Calculated properties

Within HISS, a (11-20) slab of Sc2CuGa3 (space group P3m1, #156) (film thickness 6.3 Å) is found to have a density of states within about 0.2 eV of the Fermi level of 0.484 states/eV per atom.

Within PBEsol, a (0 0 1) slab of Fe4Al3 (space group I4/mmm, #139) (film thickness 9.8 Å) is found to have a density of states within about 0.2 eV of the Fermi level of 0.741 states/eV per atom and a largest spin moment on one atom of 2.047 μB.

Within optB88-vdW, a (1 1 0) slab of CaPdBi (space group F-43m, #216) (film thickness 4.7 Å) is found to have a density of states within about 0.2 eV of the Fermi level of 0.920 states/eV per atom.

Within r2SCAN, a (11-20) slab of HfTiN2 (space group R-3m, #166) (film thickness 9.3 Å) is found to have a density of states within about 0.2 eV of the Fermi level of 0.426 states/eV per atom.

Ba2CuO4 (space group I4/mmm, #139) was studied in rev-vdW-DF2, where its density of states within about 0.2 eV of the Fermi level equals 0.585 states/eV per atom.

A (0001) slab of Ir3Rh (space group P6_3/mmc, #194) (film thickness 6.6 Å) was studied in HSEsol, where its density of states within about 0.2 eV of the Fermi level equals 0.965 states/eV per atom.

A (10-10) slab of Ru2RhAl3 (space group P-3m1, #164) (film thickness 10.9 Å) was studied in WC, where its density of states within about 0.2 eV of the Fermi level equals 0.616 states/eV per atom.

Zr3CP (space group Cmcm) was studied in vdW-DF3-opt2, where its density of states within about 0.2 eV of the Fermi level equals 0.424 states/eV per atom.

Within HSEsol, Ru2CoNiGe4 (space group Cm) is found to have a density of states within about 0.2 eV of the Fermi level of 0.320 states/eV per atom.

Within LDA, a (0 0 1) slab of Y2NiN2 (space group I4/mmm, #139) (film thickness 11.9 Å) is found to have a density of states within about 0.2 eV of the Fermi level of 0.388 states/eV per atom.

CaAlF6 (space group Fm-3m) was studied in r2SCAN, where its density of states within about 0.2 eV of the Fermi level equals 1.411 states/eV per atom.

The (111) surface of Co3Si (space group Pm-3m) (11.9 Å film) was studied in PBEsol, where its density of states within about 0.2 eV of the Fermi level equals 1.398 states/eV per atom, its spin polarisation near the Fermi level equals -16.71 % and its largest spin moment on one atom equals 1.190 μB.

Within rev-vdW-DF2, the (100) surface of TiNbGe2Si2 (space group C2) (8.5 Å film) is found to have a density of states within about 0.2 eV of the Fermi level of 0.539 states/eV per atom.

Within vdW-DF-cx, a sheet of Ni5GaSe2 (space group I4/mmm) (1 layer) is found to have a density of states within about 0.2 eV of the Fermi level of 0.498 states/eV per atom.

A (0 0 1) slab of La8Al2Ge (space group C2/m, #12) (film thickness 6.7 Å) was studied in PBEsol, where its density of states within about 0.2 eV of the Fermi level equals 1.354 states/eV per atom.

Within AM05, a (11-20) slab of Ti2VC (space group P6_3/mmc, #194) (film thickness 5.9 Å) is found to have a density of states within about 0.2 eV of the Fermi level of 1.093 states/eV per atom.

A (1 0 0) slab of VMo4 (space group C2/m, #12) (film thickness 6.3 Å) was studied in r2SCAN+SOC, where its density of states within about 0.2 eV of the Fermi level equals 0.819 states/eV per atom.

The (010) surface of PdNi2Ge2 (space group Pm) (12.9 Å film) was studied in BLYP, where its density of states within about 0.2 eV of the Fermi level equals 0.497 states/eV per atom.

Within HSE12, SmNi2Ge2 (space group I4/mmm, #139) is found to have a density of states within about 0.2 eV of the Fermi level of 0.434 states/eV per atom, a spin polarisation near the Fermi level of -24.87 % and a largest spin moment on one atom of 5.149 μB.

Within r2SCAN, a (1 1 0) slab of full-Heusler TiRu2Si (film thickness 14.7 Å) is found to have a density of states within about 0.2 eV of the Fermi level of 0.279 states/eV per atom.

Within r2SCAN, a (0 0 1) slab of Au4Al (space group P2_13, #198) (film thickness 6.9 Å) (remark: doubtful) is found to have a density of states within about 0.2 eV of the Fermi level of 0.326 states/eV per atom.

LaRhSn2 (space group Cmcm) was studied in LDA, where its density of states within about 0.2 eV of the Fermi level equals 0.496 states/eV per atom.

Within r2SCAN, a (10-11) slab of AgCu8 (space group R-3, #148) (film thickness 7.6 Å) is found to have a density of states within about 0.2 eV of the Fermi level of 0.326 states/eV per atom.

The (100) surface of Ru5Ir4 (space group I4/mmm) (16.1 Å film) was studied in r2SCAN+SOC, where its density of states within about 0.2 eV of the Fermi level equals 1.092 states/eV per atom.